Simulation summary

HSE06 on r2SCAN geometries run on low-density non-crystalline InGaZnO4 (mass density 5.53 g/cm³), Zn atom (bonded to 4 O; 3.36 Å from the defect) at an O vacancy holding one H (charge -1; as H on metal; the missing O was bonded to 1 Ga and 2 Zn; nearest metals Ga at 1.6 Å, Zn at 2.4 Å, Zn at 2.8 Å, Zn at 3.3 Å and Ga at 3.3 Å) (remark: such values missed their lab check; a learned potential made the glass; metals trap two of the electrons, and in HSE06 such forms are almost never as stable as charge +1) finished: ⁶⁷Zn quadrupolar coupling constant C_Q = -28.5 MHz